Calculations on the 197Au Mössbauer effect in Zr$_3$RhAu$_2$Zn$_3$ (No. 189) with r²SCAN yield a gold quadrupole splitting Δ of 3.31 mm/s, a V$_{zz}$(Au) of 31.2 ×10²¹ V/m² and an electric field gradient asymmetry η at the gold nucleus of 0.00.
With r2SCAN+rVV10 with HSE06 band edges, we obtain for the point defect Mn$_{Ga}$ in ordered Ga$_{0.2}$Al$_{0.8}$Sb (No. 44) (remark: further charges may be stable) an acceptor ionization energy (0/1-) of 0.22 eV and an acceptor level (0/1-) below E$_c$ of 1.38 eV.
With r2SCAN+rVV10, we obtain for cubic GeTe(100)/cubic SiC$_2$N$_4$(100) an ideal work of separation (W$_{sep}$) of 0.15 J m-2, a shortest film–substrate distance of 3.37 Å and a dipole potential step across the interface of 0.19 eV.
Calculations on InAsO$_4$·H$_2$O (No. 2) (temp. 300 K) with r²SCAN yield a κ$_{ph}$ of 5.2 W m-1 K-1, a lattice thermal conductivity without isotope scattering of 5.2 W m-1 K-1, a κ$_{ph}$ with boundary scattering for 100 nm grains of 3.7 W m-1 K-1, a phononic thermal diffusivity of 2.2 mm²/s and a heat-capacity-weighted anharmonic linewidth-to-frequency ratio in percent of 3.5.
With r²SCAN, we obtain for CaGa$_2$Sb$_2$O$_7$ (No. 155) an rms displacement of Ca along c at 298 K of 0.098 Å, a r.m.s. amplitude of thermal vibration of Ca transverse to the c-axis at T = 298 K of 0.097 Å, an rms displacement of Ga along c at 298 K of 0.106 Å, a r.m.s. amplitude of thermal vibration of Ga transverse to the c-axis at T = 298 K of 0.089 Å, an rms displacement of Sb along c at 298 K of 0.095 Å and a r.m.s. amplitude of thermal vibration of Sb transverse to the c-axis at T = 298 K of 0.096 Å.
With r²SCAN, we obtain for TiVNi6 (P-6m2) a T$_{Curie}$ of 128 K, a D$_{sw}$ of 588 meV Å² and an exchange stiffness constant of 2.5 pJ/m.
Calculations on Sr$_2$Au$_3$Al$_6$ (No. 189) with r²SCAN yield a V$_{zz}$(Au) of -13.5 ×10²¹ V/m² and an electric field gradient asymmetry η at the gold nucleus of 0.38.
Calculations on Mn$_3$Fe (No. 139) with r2SCAN with spin–orbit coupling yield an iron orbital moment m$_{orb}$ for S ∥ c of 0.032 μB and an orbital magnetic moment of iron with spins along the a axis of 0.047 μB.
With GW (G₀W₀@HSE06), we obtain for Cu$_2$HfTe$_3$ (No. 12) a calculated minimum direct band gap of 0.92 eV, a calculated energy gap including spin-orbit interaction of 0.64 eV and a calculated direct gap E$_g$,dir with spin-orbit coupling included of 0.84 eV.
Calculations on cubic C(100)/cubic ZrOS(100) with r2SCAN+rVV10 yield a dipole potential step across the interface of 0.73 eV.
With r2SCAN with spin–orbit coupling, we obtain for BaSr2Sb2 (P-3m1) (remark: The undoped crystal's own electrons and holes change the coefficient by 10 μV/K or more up to 10¹⁸ per cm³ at 900 K, and the second set's often at heavier doping and lower temperature too. Those values hang on the gap, and on giving electrons and holes the same relaxation time. r2SCAN usually makes a gap too narrow. HSE06 gives these bands a gap of 1.58 eV) an intrinsic Seebeck coefficient at 600 K of -394 μV K⁻¹.
With r2SCAN+rVV10, we obtain for Au$_2$O(TeO$_3$)$_2$ (No. 32) a V$_{zz}$(Au) of -5.57 ×10²¹ V/m², an electric field gradient asymmetry η at the gold nucleus of 0.54, a magnitude of e²qQ/h at the Au site of 73.6 MHz and a position of the highest-frequency peak in the gold NQR spectrum of 38.6 MHz.
With r2SCAN+rVV10, we obtain for Ba$_5$As$_3$ (No. 193) a V/N of 36.9 Å³/atom.
With r2SCAN+U, we obtain for the O–P exchange defect in CrPO$_4$ (No. 74) (charge: 0) (remark: ends as another defect, in which an exchanged atom lies far from the site that it was given) a formation energy of a close antisite pair of 11.47 eV.
Calculations on LaCoRh$_2$B (No. 123) with r2SCAN with spin–orbit coupling yield an anisotropy constant K of -0.069 MJ/m³ and a magnetic anisotropy energy (MAE) of -0.032 meV per magnetic atom.
Calculations on orthorhombic Mo$_2$C(010)/tetragonal AlInAs$_2$(100) [zincblende (110)] with r2SCAN+rVV10 with HSE06 band edges (remark: this method failed a lab check: a barrier's change between two metals on one substrate) yield an electron injection barrier of 0.43 eV and a hole injection barrier of 0.97 eV.